Q: What does PBEsol give for Cd at the In position (CdIn) (site 2 of 3) in Al3Ga2In3P8 (space group Cm) (1 of 6 replaced) (remark: doubtful: it relaxed to a cell whose proportions differ from the given one's by over 8%)?
A: The energy of substitution is 0.94 eV.

Q: What does WC give for Ag at the Au position (Ag_Au) in AuV5 (space group Cmmm) (1 of 4 replaced) (remark: doubtful: it includes the strain energy of another functional's geometry)?
A: The energy of substitution is 1.08 eV.